a-SiO2 surface at a coverage of 4.1 OH/nm², band of the Si-O stretch of OH bonded to Si (mixed with the motion of the slab's own bonds; one mode per cell) at the reacting site after the step O-H* + O-Hf(NEtMe)3* → (O)2Hf(NEtMe)2* + HNEtMe (earlier: Hf(NEtMe)4 binds at O-H and loses NEtMe as HNEtMe), A_cell = 1.5 nm²; PBEsol (remark: not checked against measurements; one small patch, and a learned potential made the glass; the product may have lower forms; less sure, as it couples to atoms that were held); IR intensity per cell with the field normal to the surface: 8.1 km/mol